First-principles data

Crystal & Space group & System & Method & Result & measured \\
\hline
WTi3O8 & P2/m & at 2.5 GPa & DFT-PBEsol & lattice constant a 4.659 Å; b lattice parameter 2.896 Å; cell parameter along the c axis 9.301 Å; density ρ 6.027 g/cm³; average nearest-neighbor distance ⟨d$_{NN}$⟩ 1.934 Å; shortest Ti nearest-neighbour distance 1.903 Å & - \\
ScB$_{7}$N$_{8}$ & Cm, no. 8 & uniaxial strain ε = +3% along [010] & PBE+D3(BJ) & strain-induced change in total energy 17.42 meV/atom; uniaxial stress (tension positive) 19.54 GPa & - \\
ZrSSe & P3m1, no. 156 & - & DFT (LDA) & computed bandgap energy 0.3 eV & ZrSSe (P-3m1): band gap = 1.46 eV (single crystal, n-type, approximate) \\
InCu$_{7}$O$_{4}$ & C2/m, no. 12 & - & PBE0 & computed bandgap energy 1.9 eV & - \\